Formula; Case; Theory; Remark; Result
H-passivated Si(111); "reaction Si(SiH3)4(g) + H* → Si(SiH3)3* + SiH4(g) (exchange with a surface group; the two bonds swap partners) at a surface Si atom, 1.15 nm² cell"; RPBE//r2SCAN+rVV10; not checked against measurements; "reactant adsorption energy (negative if bound) 0.28 eV; net reaction energy including product desorption, from separated reactants to separated products 0.40 eV; reaction energy excluding product desorption (separated reactants to adsorbed products) 0.68 eV; E_des (product) -0.28 eV"
H-covered 4H-SiC(0001) with one adatom bound to each topmost Si; etch step (*C)3Si• + CH3F(g) → (*C)3SiF + CH3(g) (the dangling bond taking F from CH3F), 0.98 nm² cell; HSE06-D3(BJ)//r2SCAN+rVV10; "not checked against measurements; on the hexagonally stacked one of this polytype's two terraces"; "E_ads of the reactant (negative if bound) -0.12 eV; reaction energy ΔEr (free reactants → free products) -1.68 eV; final-state energy relative to the separated reactants (products still adsorbed) -1.81 eV; energy required to desorb the volatile reaction product 0.13 eV"
clean GaAs(110); "reaction PH2C(CH3)3(g) → PHC(CH3)3* + H* (dissociative adsorption; PHC(CH3)3 goes to the As atom and H to the Ga atom) at two top atoms that face each other across a trough (bare Ga and bare As), 1.35 nm² cell"; rev-vdW-DF2//r2SCAN+rVV10; not checked against measurements; "reactant adsorption energy (negative if bound) -1.01 eV; energy change on going from the separated reactants to the product -0.14 eV"
(111) surface of germanium with every outermost atom terminated by a single hydrogen atom; etch step (*Ge)GeH2(OH) + HF(g) → *GeH + GeH2F(OH)(g) (HF breaking the last Ge-Ge back bond), 1.25 nm² cell; RPBE//r2SCAN+rVV10; not checked against measurements; "E_ads of the reactant (negative if bound) -0.29 eV; reaction energy ΔEr (free reactants → free products) -0.34 eV; final-state energy relative to the separated reactants (products still adsorbed) -0.06 eV; energy required to desorb the volatile reaction product -0.28 eV"